HSE06+D3 predicts that Ga7AlSe5S3 (space group P3m1) (+2.25% biaxial strain in the (0001) plane) has a calculated minimum direct band gap of 1.715 eV, a strain energy per atom of 9.377 meV atom⁻¹ and an average of the two in-plane principal stresses (tension taken as positive) of 2.614 GPa. HSEsol gives Y2BiSbO6 (space group R3) a calculated minimum direct band gap of 4.421 eV. PBE0 predicts that Cd3Mg3S2Te4 (space group Pm) has a calculated minimum direct band gap of 2.382 eV. rVV10 gives C18H10Cl2 (space group P-1) a calculated minimum direct band gap of 1.140 eV. DFT (r2SCAN) gives AgLi2AcBi2 (space group P-3m1) a calculated minimum direct band gap of 0.782 eV. vdW-DF2 predicts that Sn4Cd2S3Te3 (space group P2/m) (remark: doubtful: the gap is so narrow that the bands may be crossed or inverted) has a calculated minimum direct band gap of 0.290 eV. hybrid DFT (HSE06) predicts that CBr2S4 (space group Pna21) has a calculated minimum direct band gap of 2.927 eV and a hole effective mass (harmonic mean over directions) of 1.847 m₀. hybrid DFT (HSE06) predicts that SrPbF6 (space group R-3) has a calculated minimum direct band gap of 5.050 eV. DFT (r2SCAN) gives Cd2Hg2Zn4SeS7 (space group Pm) (+3% shear strain between [010] and [001]) a calculated minimum direct band gap of 1.096 eV. hybrid DFT (HSE06) predicts that SrAl2HfO6 (space group R32) has a calculated minimum direct band gap of 5.332 eV. HSE06+D3 predicts that LaFCl2 (space group P6_3/mmc) (+1.6% biaxial strain in the (0001) plane, other dimensions held) (remark: doubtful: two programs disagree under rev-vdW-DF2) has a calculated minimum direct band gap of 6.024 eV. M06-2X gives Cd2Al3GaTe8 (space group C2) a calculated minimum direct band gap of 4.728 eV. hybrid DFT (HSE06) predicts that Li6TaBiO8 (space group Fmm2) (-2% uniaxial strain along [010]) has a calculated minimum direct band gap of 3.939 eV, a hole effective mass (harmonic mean over directions) of 2.107 m₀, a strain energy per atom of 1.852 meV atom⁻¹ and a uniaxial stress (+ tensile, − compressive) of -3.081 GPa. vdW-DF2 predicts that CoCl3 (space group R-3) has a calculated minimum direct band gap of 0.986 eV. vdW-DF3-opt2 predicts that LiHg2AlSe4 (space group I-4) has a calculated minimum direct band gap of 0.848 eV. GW (G0W0 from r2SCAN) gives BeCd3S2Se2 (space group R3m) a calculated minimum direct band gap of 2.052 eV. evGW0@r2SCAN predicts that scheelite-type BaWO4 (-1.2% uniaxial strain along [001]) has a calculated minimum direct band gap of 7.526 eV. rVV10 gives C14H14N4O6 (space group P-1) (at 0.5 GPa) a calculated minimum direct band gap of 1.855 eV. DFT (r2SCAN) gives La3LuSc2O9 (space group P3m1) (-2% biaxial strain in the (0001) plane) a calculated minimum direct band gap of 3.293 eV. hybrid DFT (HSE06) gives Mg2SnSiN4 (space group I-42m) (-0.5% uniaxial strain along [001]) a calculated minimum direct band gap of 3.277 eV, a median optical excitation energy of 9.010 eV, a strain energy per atom of 0.182 meV atom⁻¹ and a uniaxial stress (+ tensile, − compressive) of -0.862 GPa. DSH gives Na2LiWO3H3 (space group R3) a calculated minimum direct band gap of 6.406 eV. DFT (r2SCAN) gives NaCa2Fe2N3 (space group Cc) a calculated minimum direct band gap of 1.004 eV. DFT (LDA) gives Cu4ZnCdSi2S4Se4 (space group P1) (-0.5% uniaxial strain along [010]) a calculated minimum direct band gap of 0.853 eV. HISS gives CS2 (space group Pbcn) (at 0.5 GPa) a calculated minimum direct band gap of 4.248 eV and a hole effective mass (harmonic mean over directions) of 1.096 m₀.